Calculated properties

| crystal | case | functional | remark | result |
|---|---|---|---|---|
| a-In–Ga–Zn–O with cation ratio In:Ga:Zn = 1:3:6 | O atom (bonded to 1 Ga and 3 Zn; 2.92 Å from the defect) at interstitial H (charge +1; as a hydroxyl; nearest metals Zn at 2.5 Å, Zn at 2.7 Å, In at 2.7 Å, Zn at 2.7 Å and Ga at 2.8 Å) | HSE06 on r2SCAN geometries | such values missed their lab check; a learned potential made the glass; includes a lasting rearrangement of the glass | C_Q(¹⁷O) -2.61 MHz |
| gas-phase fragmentation of GaO2⁺ to O⁺ and neutral GaO | - | ωB97M-V//ωB97X-D3(BJ) | not checked against measurements; a ground state's spin is unsure | reaction energy for dissociation at 0 K 6.45 eV |
| monoclinic zirconia | interstitial C, charge +2, C1 symmetry, local vibrational mode: the 2nd highest of 3, an asymmetric O-C-O stretch | HSE06 at r2SCAN's lattice | its lab check passed, but had no case like this | harm. freq. 1241 cm⁻¹ |
| Ir(C2H4)2Cp adsorbed on Ir(211) | - | r2SCAN+rVV10//rev-vdW-DF2 | the same calculation in rev-vdW-DF2 missed its lab check; some starts fell apart, so it may be short-lived | formation energy (against Ir(C2H4)2Cp(g)) -4.28 eV; formation energy E_f with respect to solid iridium and gaseous CH4 and H2 7.66 eV |